PBEsol on HSE06 geometries gives zinc incorporated on the silicon sublattice in 4H-carborundum (space group P6$_{3}$mc, hexagonal) (4H polytype, charge +1, spin 3/2, on the hexagonal site of Si, about C3v symmetry, nucleus: Si with 4 C at 1.87 to 1.89 Å, 1.87 Å from the atom with the most spin, mean of 3 alike) (remark: the isotropic part lacks core polarization) an isotropic HFCC of ²⁹Si of 4.02 MHz and a ²⁹Si dipolar hyperfine coupling T (A∥ = a$_{iso}$ + 2T) of -0.49 MHz.
PBEsol on HSE06 geometries predicts that the vacancy-aluminum pair (Va$_\text{Si}$–Al$_\text{Si}$) in diamond cubic elemental silicon (charge -2, spin 1/2, about C2h symmetry, nucleus: Si with 4 Si at 2.35 to 2.36 Å, 3.97 Å from the atom with the most spin, mean of 4 alike) (remark: the isotropic part lacks core polarization) has an isotropic HFCC of ²⁹Si of -6.38 MHz and a ²⁹Si dipolar hyperfine coupling T (A∥ = a$_{iso}$ + 2T) of -2.09 MHz.
DD-PBE0 on HSE06 geometries gives B on Si's site next to C on Si's site in α-quartz SiO2 (space group P3221) (charge 0, spin 1/2, about C1 symmetry, nucleus: Si with 4 O at 1.60 to 1.66 Å, 1.66 Å from the atom with the most spin) (remark: the isotropic part lacks core polarization) an isotropic HFCC of ²⁹Si of 41.6 MHz and a ²⁹Si dipolar hyperfine coupling T (A∥ = a$_{iso}$ + 2T) of 0.84 MHz.
DD-PBE0 on HSE06 geometries gives the vacancy-phosphorus pair (Va$_\text{N}$–P$_\text{Si}$) in beta-trisilicon tetranitride (space group P6$_{3}$/m, hexagonal) (charge -1, spin 1/2, on the N site with 3 Si at a mean 1.74 Å, about C1 symmetry, nucleus: Si with 4 N at 1.73 to 1.74 Å, 5.03 Å from the atom with the most spin) (remark: this charge is never the stable one; the isotropic part lacks core polarization) an isotropic HFCC of ²⁹Si of -48.2 MHz and a ²⁹Si dipolar hyperfine coupling T (A∥ = a$_{iso}$ + 2T) of -2.50 MHz.